compound & symmetry & theory & calculated minimum direct band gap [eV] \\
\hline
ScInN2 & R3m & PBEsol0 & 2.536 \\
SrAgAs & P63/mmc & HSE & 0.374 \\